B2 TiAl (space group Pm-3m); SevenNet-0 (machine-learned potential) (remark: without LO-TO splitting); highest phonon wavenumber at q = 0 (without LO–TO splitting) 279 cm⁻¹
Mg4Au3Ga (space group P4/mmm); PBEsol (remark: without LO-TO splitting); highest phonon wavenumber at q = 0 (without LO–TO splitting) 270 cm⁻¹
Sc2Au2CuZnAl2 (space group P-4m2); PET-MAD-S 1.6 (machine-learned potential) (remark: without LO-TO splitting); highest phonon wavenumber at q = 0 (without LO–TO splitting) 280 cm⁻¹
ScGa2N3 (space group Imm2); PBEsol (remark: without LO-TO splitting); highest phonon wavenumber at q = 0 (without LO–TO splitting) 635 cm⁻¹
Sb4Se3 (space group R-3m), at 2 GPa; optPBE-vdW (remark: without LO-TO splitting); highest phonon wavenumber at q = 0 (without LO–TO splitting) 189 cm⁻¹
ordered Hg0.4Cd0.6 (space group C2/m); LDA (remark: doubtful: it relaxed to a cell whose proportions differ from the given one's by over 8%; without LO-TO splitting); highest phonon wavenumber at q = 0 (without LO–TO splitting) 156 cm⁻¹
Lu2GaTe (space group R-3m); PBEsol (remark: without LO-TO splitting); highest phonon wavenumber at q = 0 (without LO–TO splitting) 190 cm⁻¹
B19 WIr, (100) biaxial strain, ε_∥ = +1.5%, ε_⊥ = 0; HSE06 (remark: without LO-TO splitting); highest phonon wavenumber at q = 0 (without LO–TO splitting) 172 cm⁻¹